Crystal	Symmetry	Functional	Calculated band-gap energy (incl. SOC) [eV]
BaPt3	R-3m	r2SCAN	0.00
InZr3N2	P63/mmc	HSE06	0.00
SnTeSe	Pnma	HSE06	0.00
Ca2Au3Sn2	R-3m	r2SCAN	0.00
ordered Ba0.875Sr0.125TiO3	I4mm	HSE06	3.32
Y2IrInC	P4/mmm	r2SCAN	0.00
BaPd3Sn2	P6mm	r2SCAN	0.00
Yb5Pd2	C2/c	r2SCAN	0.00
Sr3Ir2Zn4	C2/m	r2SCAN	0.00
Sc3HfRh4	R-3m	r2SCAN	0.00
Hf2Cu2In	P4/mbm	r2SCAN	0.00
Hf4GaC3	P6_3/mmc	r2SCAN	0.00
YWB3	P2_1/m	r2SCAN	0.00
Sc4SnBiO	Cmcm	r2SCAN	0.00
MgZrPd2Bi2	I-42d	HSE06	0.00
MgHf4GaC2	P-6m2	r2SCAN	0.00